At the r2SCAN meta-GGA level, Bi12O20Sn (I23) shows a phonon free energy F_ph(50 K) of 48 meV atom⁻¹, a phonon free energy F_ph(100 K) of 44 meV atom⁻¹, a phonon free energy F_ph(200 K) of 27 meV atom⁻¹, a phonon free energy F_ph(298 K) of 2 meV atom⁻¹, a phonon free energy F_ph(600 K) of -117 meV atom⁻¹ and a phonon free energy F_ph(1000 K) of -330 meV atom⁻¹.

According to r2SCAN meta-GGA, CsPb (I4_1/acd) has a phonon free energy F_ph(50 K) of 5 meV atom⁻¹, a phonon free energy F_ph(100 K) of -10 meV atom⁻¹, a phonon free energy F_ph(200 K) of -56 meV atom⁻¹, a phonon free energy F_ph(298 K) of -115 meV atom⁻¹, a phonon free energy F_ph(600 K) of -340 meV atom⁻¹ and a phonon free energy F_ph(1000 K) of -699 meV atom⁻¹.

At the r2SCAN meta-GGA level, Gd2Si2O7 (Pnma) shows a phonon free energy F_ph(50 K) of 81 meV atom⁻¹, a phonon free energy F_ph(100 K) of 80 meV atom⁻¹, a phonon free energy F_ph(200 K) of 71 meV atom⁻¹, a phonon free energy F_ph(298 K) of 55 meV atom⁻¹, a phonon free energy F_ph(600 K) of -25 meV atom⁻¹ and a phonon free energy F_ph(1000 K) of -185 meV atom⁻¹.

According to r2SCAN meta-GGA, lithium strontium orthosilicate (P3_121) has a phonon free energy F_ph(50 K) of 80 meV atom⁻¹, a phonon free energy F_ph(100 K) of 79 meV atom⁻¹, a phonon free energy F_ph(200 K) of 73 meV atom⁻¹, a phonon free energy F_ph(298 K) of 60 meV atom⁻¹, a phonon free energy F_ph(600 K) of -14 meV atom⁻¹ and a phonon free energy F_ph(1000 K) of -164 meV atom⁻¹.

According to r2SCAN+rVV10, NSeTa (R-3m) has a phonon free energy F_ph(50 K) of 55 meV atom⁻¹, a phonon free energy F_ph(100 K) of 52 meV atom⁻¹, a phonon free energy F_ph(200 K) of 40 meV atom⁻¹, a phonon free energy F_ph(298 K) of 18 meV atom⁻¹, a phonon free energy F_ph(600 K) of -86 meV atom⁻¹ and a phonon free energy F_ph(1000 K) of -280 meV atom⁻¹.

According to r2SCAN+rVV10, Ag3CuI4 (I-42m) has a phonon free energy F_ph(50 K) of 12 meV atom⁻¹, a phonon free energy F_ph(100 K) of 1 meV atom⁻¹, a phonon free energy F_ph(200 K) of -37 meV atom⁻¹, a phonon free energy F_ph(298 K) of -87 meV atom⁻¹, a phonon free energy F_ph(600 K) of -284 meV atom⁻¹ and a phonon free energy F_ph(1000 K) of -605 meV atom⁻¹.

According to r2SCAN meta-GGA, calcium hexaborate (P2_1/c) has a phonon free energy F_ph(50 K) of 125 meV atom⁻¹, a phonon free energy F_ph(100 K) of 124 meV atom⁻¹, a phonon free energy F_ph(200 K) of 119 meV atom⁻¹, a phonon free energy F_ph(298 K) of 110 meV atom⁻¹, a phonon free energy F_ph(600 K) of 55 meV atom⁻¹ and a phonon free energy F_ph(1000 K) of -63 meV atom⁻¹.

At the r2SCAN meta-GGA level, Na2O7P2Pd (C2/c) shows a phonon free energy F_ph(50 K) of 85 meV atom⁻¹, a phonon free energy F_ph(100 K) of 84 meV atom⁻¹, a phonon free energy F_ph(200 K) of 75 meV atom⁻¹, a phonon free energy F_ph(298 K) of 59 meV atom⁻¹, a phonon free energy F_ph(600 K) of -21 meV atom⁻¹ and a phonon free energy F_ph(1000 K) of -180 meV atom⁻¹.